[DFT (PBE)] orthorhombic TiNiSi, -3% axial strain in the [010] direction: near-Fermi-level density of states (DOS, window half-width ≈ 0.4 eV) = 0.540 states/eV per atom, strain energy = 7.123 meV atom⁻¹, stress along the uniaxial loading direction (positive for tension) = -5.516 GPa
[r2SCAN meta-GGA] hexagonal pentatantalum trisilicide (P6_3/mcm, No. 193): near-Fermi-level density of states (DOS, window half-width ≈ 0.4 eV) = 0.572 states/eV per atom